Computed values

crystal & symmetry & functional & remark & relative total energy (R3m phase taken as zero) [meV per atom] \\
\hline
rock-salt InN & Fm-3m & revTPSS & doubtful: it includes the strain energy of another functional's geometry & 65.64 \\